Computed values

Ru [P63/mmc], ordered alloy with Mo on 1 of 16 Ru sites, neutral Ru15Mo cell of symmetry P-6m2, in tension along [0001], other stresses relaxed | r2SCAN | separation of the neighboring ruthenium atoms pulled apart most under tensile loading to 10% strain: 2.808 Å | separation of the neighboring ruthenium atoms pulled apart most under tensile loading to 11% strain: 2.876 Å | separation of the neighboring ruthenium atoms pulled apart most under tensile loading to 11.4% strain: 2.912 Å | separation of the neighboring ruthenium atoms pulled apart most under tensile loading to 11.8% strain: 2.924 Å | separation of the neighboring ruthenium atoms pulled apart most under tensile loading to 12.5% strain: 3.006 Å